Computed values

Calculations on Mo migration by the vacancy mechanism in Ni2Al3 (P-3m1) (on Ni's site, paired with a vacancy of Ni) with optB86b-vdW on r²SCAN geometries (remark: not checked against measurements) yield a vacancy–solute binding energy, positive for attraction of 0.82 eV.

With r2SCAN, we obtain for Ni migration by the vacancy mechanism in OsAl (Pm-3m) (on Al's site, paired with a vacancy of Al) (remark: not checked against measurements; in the lowest pair an atom of Os has filled the Al vacancy and left its own site empty) a vacancy–solute binding energy, positive for attraction of 0.11 eV.